Computed values

Task: estimate the r2SCAN+rVV10 with HSE06 band edges result for an orthorhombic PdF4(110)/tetragonal CuInSe2(101) heterostructure.
Answer: VBO (PdF4 − CuInSe2) -1.06 eV and CBO (PdF4 − CuInSe2) 1.15 eV

Task: estimate the r2SCAN+rVV10 with HSE06 band edges result for R-3m YOF(0001) on Cccm SrGa2Te4(110), fit 2.
Answer: VBO (YOF − SrGa2Te4) -2.74 eV and CBO (YOF − SrGa2Te4) 3.07 eV

Q: What does r2SCAN+rVV10 with HSE06 band edges give for P41212 SiO2(100) on R-3c Al2O3(01-12), fit 3?
A: The VBO (SiO2 − Al2O3) is 0.399 eV and the CBO (SiO2 − Al2O3) is -0.242 eV.

Q: What does r2SCAN+rVV10 with HSE06 band edges give for a trigonal GaPO4(10-10)/HfO2(011) [Pbca] heterostructure?
A: The VBO (GaPO4 − HfO2) is -3.40 eV and the CBO (GaPO4 − HfO2) is -2.70 eV.